Computed values

When the (111) rhodium aluminide surface [Pm-3m] (15.5 Å slab, with a stepped cut in a cell of 4.21 × 7.29 Å, for the Al atom 0.66 Å below the outermost atom) is calculated with DFT-r2SCAN, the Bader charge is 1.61 e and the minimum Al-Rh distance is 2.491 angstrom.
We ran DFT-r2SCAN on the (210) silicon surface [Fd-3m] (18.2 Å slab, with a stepped cut in a cell of 6.66 × 10.18 Å at 103°, for the Si atom 1.25 Å below the outermost atom) and found that its Bader charge is 0.01 e and its nearest-neighbour Si-Si distance is 2.345 angstrom.